Computed values

The (001) surface plane of orthorhombic Pd$_2$B (palladium boride) [No. 58] (film thickness 4.7 Å) was studied in r²SCAN+SOC, where its density of states within about 0.2 eV of the Fermi level equals 0.442 states/eV per atom.
hexagonal Sc$_3$NiAl$_3$Si$_2$ (scandium nickel aluminum silicide) [No. 189] was studied in HISS, where its calculated band gap equals 0.00 eV.
A (11-20)-oriented film of intermetallic NbPtCu (around 9 Å in thickness) was studied in DFT-HSE06, where its calculated band gap equals 0.00 eV.
Within MS-PBEl, monoclinic Ag$_2$Ta$_2$Se$_5$S [No. 8] is found to have a density of states within about 0.4 eV of the Fermi level of 0.080 states/eV per atom.
The (110) surface plane of tetragonal Sr$_3$BeN$_2$O [No. 123] (film thickness 10.6 Å) was studied in r²SCAN+rVV10, where its electron affinity equals 1.70 eV.
orthorhombic SnGePt$_2$O$_8$ [No. 71] was studied in AM05, where its highest zone-centre vibration of the computed cell equals 780.5 cm⁻¹.
Within DFT-r2SCAN, Li substituting for Al in AlN [F-43m] (1 in 27) is found to have a net spin moment of the cell of 2 μB and a largest spin moment on one atom of 0.322 μB.
Within DFT-r2SCAN, a substitutional gallium impurity at the cobalt site in rhombohedral intermetallic Nb$_2$Fe$_3$Co [No. 166] (1 of 4 replaced) is found to have a lattice constant a of 4.877 Å, a lattice constant c of 11.95 Å, a mean distance from the doped site to its 6 nearest neighbours of 2.487 Å and a change in volume per atom of 0.289 %.